Computed values

Calculations on CdPSeTe₂ [C2/m] with HSE06+D3 yield a mean distance between the Te site and its first-shell neighbors of 2.433 Å. With r2SCAN, we obtain for YAuTe2 [R-3m] (remark: doubtful: two programs disagree under PBEsol) a mean distance between the Te site and its first-shell neighbors of 2.562 Å. Calculations on MoWSnTe₆ [Cm] with r²SCAN+rVV10 yield a mean distance between the Te site and its first-shell neighbors of 2.825 Å. Calculations on Li₂ThSr₂Te₅ [C2/m] with r2SCAN yield a mean distance between the Te site and its first-shell neighbors of 3.225 Å.